First-principles data

1. GeHfN4Pb2 in #8, +3% [100] uniaxial strain: MACE-MPA-0 (machine-learned potential) elastic strain energy 4.479 meV/atom, tension-positive uniaxial stress 2.799 GPa
2. Al3As4Ga in #215, under biaxial strain of -2.25% in the (111) plane: revPBE+D3(BJ) elastic strain energy 11.21 meV/atom, ⟨σ∥⟩ (tension positive) -4.071 GPa
3. LaLuRu6Si4 in #191, under biaxial strain of -1% in the (0001) plane: PET-OMAD-S (machine-learned potential) elastic strain energy 1.982 meV/atom, ⟨σ∥⟩ (tension positive) -2.059 GPa
4. Mo6TaTi in #123, +3% [100] uniaxial strain: SevenNet-l3i5 (machine-learned potential) elastic strain energy 5.519 meV/atom, tension-positive uniaxial stress 3.658 GPa
5. AlGa2Sb3 in #6, -1% [001] uniaxial strain: r²SCAN elastic strain energy 0.959 meV/atom, tension-positive uniaxial stress -1.032 GPa
6. wurtzite GaN in P63mc, +5.4% shear strain between [0001] and [11-20]: RPBE elastic strain energy 9.040 meV/atom, shear stress component 4.380 GPa
7. Ge2IrPt in #31, under biaxial strain of -0.8% in the (001) plane: PET-OMat-S (machine-learned potential) elastic strain energy 1.756 meV/atom, ⟨σ∥⟩ (tension positive) -2.167 GPa
8. Ir2O8RuW in #65, under biaxial strain of +1% in the (010) plane: PET-OMat-S (machine-learned potential) elastic strain energy 4.064 meV/atom, ⟨σ∥⟩ (tension positive) 5.753 GPa
9. alpha-cristobalite SiO2 in P41212, -1.5% uniaxial strain along [001]: PBEsol elastic strain energy 0.490 meV/atom, tension-positive uniaxial stress -0.611 GPa
10. CdHgS2 in R3m, +1.2% biaxial strain in the (0001) plane: Stillinger-Weber (force field) elastic strain energy 2.817 meV/atom, ⟨σ∥⟩ (tension positive) 1.475 GPa
11. As3Ga2In2Sb in #160, +1.5% [0001] uniaxial strain: r²SCAN elastic strain energy 1.960 meV/atom, tension-positive uniaxial stress 1.564 GPa
12. fluorite-type F2Sr, under biaxial strain of -0.8% in the (110) plane: MACE-MPA-0 (machine-learned potential) elastic strain energy 0.805 meV/atom, ⟨σ∥⟩ (tension positive) -0.961 GPa
13. Na2MoO4 in Fd-3m, +1% biaxial strain in the (001) plane: r²SCAN elastic strain energy 1.005 meV/atom, ⟨σ∥⟩ (tension positive) 1.175 GPa
14. Pt4SSe4Te3 in Pm, +2.4% shear strain between [010] and [001]: PBE+D3(BJ) elastic strain energy 1.612 meV/atom, shear stress component 1.030 GPa
15. CuO4Sr2 in #139, +3% strain along the [001] axis, no transverse cell relaxation: vdW-DF elastic strain energy 6.471 meV/atom, tension-positive uniaxial stress 4.410 GPa
16. Al3As4In2Sb in #160, +1.6% strain along the [11-20] axis, no transverse cell relaxation: PBEsol elastic strain energy 2.168 meV/atom, tension-positive uniaxial stress 1.658 GPa
17. Ga2MgS2Se2 in #5, +2.25% equibiaxial strain in (001), other strain components zero: CHGNet 0.3.0 (machine-learned potential) elastic strain energy 4.312 meV/atom, ⟨σ∥⟩ (tension positive) 1.121 GPa
18. InN4Sc3 in #215, under biaxial strain of +1% in the (111) plane: PET-OMat-S+D3(BJ) (machine-learned potential) elastic strain energy 2.130 meV/atom, ⟨σ∥⟩ (tension positive) 2.292 GPa
19. Ti3Sb in Pm-3n, -2.4% uniaxial strain along [001], other dimensions held: SevenNet-0 (machine-learned potential) elastic strain energy 5.689 meV/atom, tension-positive uniaxial stress -4.309 GPa
20. GaIn3Se2Te2 in #156, +2.4% equibiaxial strain in (0001), other strain components zero: rev-vdW-DF2 elastic strain energy 7.797 meV/atom, ⟨σ∥⟩ (tension positive) 1.573 GPa
21. MoN4TaW2 in #156, -3.6% strain along the [1-100] axis, no transverse cell relaxation: PBEsol (remark: doubtful) elastic strain energy 29.59 meV/atom
22. Cu2GaInO4 in #164, under biaxial strain of +1% in the (10-10) plane: PET-MAD-S 1.6 (machine-learned potential) elastic strain energy 2.299 meV/atom, ⟨σ∥⟩ (tension positive) 3.006 GPa
23. C7GeSi8 in #6, under biaxial strain of +1% in the (001) plane: PET-OMAD-S (machine-learned potential) elastic strain energy 3.290 meV/atom, ⟨σ∥⟩ (tension positive) 4.473 GPa
24. MgO6Sn2Zn in #146, under biaxial strain of +1.5% in the (0001) plane: rigid-ion Morse (force field) elastic strain energy 5.356 meV/atom, ⟨σ∥⟩ (tension positive) 4.963 GPa